{"compound": "RuLaCa2O6", "space_group": "#148", "method": "optB88-vdW", "highest spin moment of any atom [μ_B]": 1.902}
{"compound": "Nb3V2C2N3", "space_group": "P3m1", "system": "neutral C vacancy (next to 3 Nb and 3 V), 40-atom cell", "method": "r2SCAN meta-GGA", "mean outward NN displacement Δr around the defect [Å]": 0.059, "largest displacement magnitude among host-lattice atoms [Å]": 0.120}
{"compound": "VCr3", "space_group": "Cmcm", "system": "neutral V vacancy, 32-atom cell", "method": "r2SCAN+rVV10", "average DOS within approximately ±0.4 eV of the Fermi level [states/eV per atom]": 0.700}
{"compound": "AuPd2Ca3(010) surface", "space_group": "#65", "system": "7.4 Å film", "method": "HSE06 hybrid DFT", "work function Φ [eV]": 2.97}
{"compound": "Sr2ZnGa4Al3", "space_group": "P-4m2", "system": "neutral Al vacancy (5-fold site), 30-atom cell", "method": "WC", "average DOS within approximately ±0.4 eV of the Fermi level [states/eV per atom]": 0.325}
{"compound": "ZnSrB2O5", "space_group": "#5", "system": "H(i)[0], 27-atom cell", "method": "r2SCAN meta-GGA", "largest displacement magnitude among host-lattice atoms [Å]": 1.311}
{"compound": "PtLaAs", "space_group": "#194", "system": "Al(Pt), 1 in 8", "method": "r2SCAN+D3(BJ)", "average DOS within approximately ±0.4 eV of the Fermi level [states/eV per atom]": 0.457}
{"compound": "ScK3H2F4", "space_group": "#12", "method": "PET-MAD-S 1.6 (machine-learned potential)", "Voigt–Reuss–Hill shear modulus [GPa]": 11.79, "Young's modulus E in the Hill approximation [GPa]": 31.07, "Γ-point frequency of the computational cell's topmost phonon branch [cm-1]": 1262, "Poisson's ratio ν_H in the Hill approximation": 0.317, "polycrystalline longitudinal elastic wave velocity v_l [km s⁻¹]": 4.401, "S-wave velocity of the polycrystalline material [km s⁻¹]": 2.276}
{"compound": "Ni5SiSeS", "space_group": "#63", "method": "SG4", "remark": "doubtful: it includes the strain energy of another functional's geometry", "mixing energy relative to Ni5SiSe2 and Ni5SiS2 in the I4/mmm structure [meV atom⁻¹]": -1.096}
{"compound": "Nb2Ti3Ge3", "space_group": "#193", "system": "Hf(Ti), 1 in 12", "method": "r2SCAN meta-GGA", "average DOS within approximately ±0.4 eV of the Fermi level [states/eV per atom]": 0.653}
{"compound": "K2RbBr3", "space_group": "#164", "method": "DFT (PBEsol)", "hole effective mass (harmonic mean over directions) [m0]": 1.283}
{"compound": "Zn4TiZr5", "space_group": "#123", "method": "r2SCAN meta-GGA", "average DOS within approximately ±0.2 eV of the Fermi level [states/eV per atom]": 0.678}
{"compound": "Al2BAs3(010) surface", "space_group": "#44", "system": "5.7 Å film", "method": "r2SCAN meta-GGA", "surface energy σ [J m-2]": 1.15}
{"compound": "Rh3Sn", "space_group": "Pm-3m", "system": "(111) surface, 4.5 Å film", "method": "HSE06 hybrid DFT", "average DOS within approximately ±0.2 eV of the Fermi level [states/eV per atom]": 0.462}
{"compound": "Al3CuAg4", "space_group": "#10", "system": "V(Al)[0] (next to 8 Ag and 4 Al), 32-atom cell", "method": "r2SCAN meta-GGA", "mean outward NN displacement Δr around the defect [Å]": -0.032, "largest displacement magnitude among host-lattice atoms [Å]": 0.081}
{"compound": "CdPb2Se2Te", "space_group": "#71", "method": "DFT (PBEsol)", "remark": "without LO-TO splitting", "highest optical phonon frequency at Γ [cm-1]": 124}